First-principles data

HSE12 predicts that Ti10CdIn [C2/m] (-2% uniaxial strain along [100]) has a calculated energy band gap of 0.00 eV.
GGA-PBEsol gives Ti7GaN2 [Fm-3m] a bulk modulus B_0 of 176 GPa.